{"compound": "KMgH3", "space_group": "#221", "method": "HSEsol", "computed smallest direct gap [eV]": 5.841}
{"compound": "Fe2CoPd", "space_group": "#99", "method": "MACE-MPA-0 (machine-learned potential)", "bulk modulus K [GPa]": 169}
{"compound": "SiC", "space_group": "#187", "system": "+2.4% biaxial strain in the (0001) plane", "method": "rev-vdW-DF2", "relative change in the (0001) interplanar spacing [%]": -0.599}
{"compound": "PbSe", "system": "nanosheet", "method": "HSE06@PBE", "computed smallest direct gap [eV]": 1.585}
{"compound": "Fe2AsBr", "space_group": "#187", "system": "at 5 GPa", "method": "GGA-PBE", "mean density of states in a window of roughly ±0.2 eV centred on EF [states/eV per atom]": 0.929, "average Fermi velocity [10⁵ m/s]": 2.171, "spin polarization ratio near the Fermi energy [%]": -49.35, "largest on-site spin moment [μ_B]": 2.131}
{"compound": "Li2PbMgP2O8", "space_group": "P-3", "system": "on the lattice of Li2BaMgP2O8", "method": "revPBE+D3(BJ)", "remark": "doubtful", "electron effective mass [mₑ]": 0.76}
{"compound": "Al4SnO8", "space_group": "C2/m", "system": "-1.5% biaxial strain in the (001) plane", "method": "GGA-PBEsol", "electron effective mass [mₑ]": 0.42}
{"compound": "FeGaO2Cl2", "system": "nanosheet", "method": "GGA-PBEsol", "largest on-site spin moment [μ_B]": 3.674}
{"compound": "La2FeAlO6", "space_group": "#148", "system": "-0.75% biaxial strain in the (0001) plane", "method": "CHGNet 0.3.0 (machine-learned potential)", "remark": "not the ground state", "volume per atom [Å^3/atom]": 11.7}
{"compound": "Ni4AgCuSn2", "space_group": "R-3m", "system": "-0.75% biaxial strain in the (10-10) plane", "method": "GGA-PBEsol", "mean density of states in a window of roughly ±0.2 eV centred on EF [states/eV per atom]": 0.582}
{"compound": "ordered Mg0.5Zn0.5SiN2", "space_group": "#7", "method": "DFT-LDA", "electron effective mass [mₑ]": 0.35}
{"compound": "B1 SrS", "method": "LAK", "ΔEf [eV/atom]": -2.49, "measured": "formation enthalpy -108.1 kcal/mol (NaCl type)"}
{"compound": "ordered Cd0.2Zn0.8S", "space_group": "#160", "method": "PET-OMat-S (machine-learned potential)", "ΔEf [eV/atom]": -0.77}
{"compound": "SbBN2", "space_group": "P-3m1", "system": "on the lattice of AlBN2", "method": "rev-vdW-DF2", "average nearest-neighbor distance [Å]": 1.849, "mean bond length between the Sb site and its 3 nearest neighbours [Å]": 2.039}
{"compound": "Cu6S3SeTe2", "space_group": "#156", "method": "PET-OMat-S (machine-learned potential)", "bulk modulus K [GPa]": 70}
{"compound": "Li12Mn4SO11", "space_group": "Amm2", "method": "GGA-PBEsol", "remark": "not the ground state", "net magnetization [μB per atom]": 0.56}